Calculations on the reaction Ni(CO)4 → Ni(CO)3* + CO* (dissociative adsorption) on uncovered Ta(110) surface (1.23 nm² cell) with r²SCAN+rVV10 yield a difference in zero-point energy between the transition state and the adsorbed state of 0.00 eV, a ZPE correction to the apparent activation barrier, measured from the separated reactants of -0.06 eV, a ZPE contribution to the adsorption energy of the precursor state before reaction of -0.07 eV and a ZPE correction to the reaction energy, separated reactants → product of -0.06 eV. With r²SCAN+rVV10, we obtain for the band of the skeletal bend at Mo bonded to five F and two O (mixed with the skeletal bend at Hf bonded to F and six O; the lower in wavenumber of 2 such; one mode per cell) at the reacting site after the step O-H* + MoF6 → O-MoF5* + HF on hydroxylated m-HfO₂(1̄11) with 2.3 terminal and 2.3 bridging OH groups per nm² (1.3 nm² cell) (remark: other bonds also changed, which the equation doesn't show; the product may have lower forms; less sure, as it couples to atoms that were held) a relative weight of the specified vibration in the band of 55 %.